Computed values

With r2SCAN+U, we obtain for the (100) surface of Mn5O8 [C2/m] an adsorption energy for H₂O bound to a cationic metal or metalloid centre of -0.96 eV, an adsorption energy for NH₃ bound to a cationic metal or metalloid centre of -1.10 eV and a H₂O adsorption energy minus NH₃ adsorption energy on a metal/metalloid cation of 0.13 eV.

With r2SCAN+rVV10, we obtain for Ni4Cu5 [I4/mmm] a volumetric mass density of 9.40 g/cm3, an E_hull (compound itself excluded from the hull) of 45 meV atom⁻¹, an atomization energy per atom of 4.43 eV/atom and a DOS at the Fermi level of 0.59 per eV per atom.

With r2SCAN+rVV10, we obtain for the tetragonal hafnium niobium germanide Hf₂NbGe₂(310) surface [P4/mbm] a surface energy per unit area of 2.46 J m-2.

With r2SCAN+U, we obtain for Ca2Mn3O8 [C2/m] (element: O, face: (1 0 0)) an E_f(V_O) at the surface of 2.28 eV.

With DFT (r2SCAN), we obtain for orthorhombic Pa₃Mn₂Al₃ intermetallic [Cmcm] a calculated band gap Eg of 0.00 eV.

With DFT (r2SCAN), we obtain for Zr2Zn2Al [I4/mmm] a B0 of 107 GPa.

With r2SCAN+rVV10, we obtain for Y3InO6 [Ia-3] an atomic volume of 14.4 A^3/atom.

With r2SCANh, we obtain for rhombohedral gold scandium rhodium sulfide Au₈Sc₇RhS₁₆ [R-3m] a volumetric mass density of 5.87 g/cm3 and an E_hull (compound itself excluded from the hull) of 34 meV atom⁻¹.

Calculations on interstitial S (Sᵢ) in orthorhombic Hf₃BN₂ [Immm] with DFT (r2SCAN) (remark: with one N atom pushed out of its site) yield a relaxation volume of one S interstitial of 17.3 Å^3.

Calculations on monoclinic LaAsOS₂ [P2₁/c] with hybrid DFT (HSE06) yield a calculated min. direct gap of 2.51 eV and a calculated band gap including spin-orbit coupling of 2.40 eV.

With r2SCAN, over all directions, we obtain for rhombohedral mercury gallium telluride HgGa₂Te₂ [R-3m] an electron band mass of 0.25 m_0.

With r2SCAN+rVV10, we obtain for Pb27Ti2TaO33 [P1] a B0 of 43 GPa.